RPBE on r2SCAN+rVV10 geometries gives an orthorhombic (Pca2_1) Hf0.5Zr0.5O2(001) ferroelectric capacitor with Mo(110) electrodes at zero bias (8 cation planes thick, ordered alloy, bcc Mo strained to fit the film, abrupt single-domain model, polarization counted from cubic fluorite, with Zn in place of all the outermost cations and 1 O removed for each outermost cation at its top interface, at the bottom electrode) (remark: the same calculation in r2SCAN+rVV10 missed its lab check; includes any change in the interface's bonding) a change in the electron barrier on polarization switching (pointing away from the electrode minus toward it) of 0.26 eV.